According to PBEsol on HSE06 geometries, Ni<sub>Al</sub> in 2H-aluminum nitride (charge -1, spin 1, about Cs symmetry, nucleus: Al with 4 N at 1.84 to 1.91 Å, 3.09 Å from the atom with the most spin, mean of 2 alike) has a ²⁷Al quadrupolar coupling constant of -4.43 MHz and a local spin population from Voronoi analysis of 0.005 electrons. At the DD-PBE0 on HSE06 geometries level, Al-site Bi in α-Al2O3 (charge -1, spin 1/2, about C3 symmetry, nucleus: Al with 6 O at 1.88 to 1.99 Å, 3.2 Å from the atom with the most spin) shows a ²⁷Al quadrupolar coupling constant of 2.31 MHz and a local spin population from Voronoi analysis of 0.029 electrons.